Computed values

A surface Pd atom (bonded to 9 Pd, and to Cl of the adsorbate; level with the adsorbate-free surface's top heavy atom; one of 6 alike) beside reacted Cl2 (split into 2 × Cl (on Pd)) on clean (111) surface of palladium (coverage 0.95 per nm²) was studied in RPBE ΔSCF on r²SCAN+rVV10 geometries (remark: other products may be lower), where its core-level Pd 3d5/2 binding energy (from the Fermi level, calibrated to one measured line) equals 335.00 eV and its core-level Pd 3d5/2 binding-energy shift (relative to the substrate's own line) equals -0.08 eV.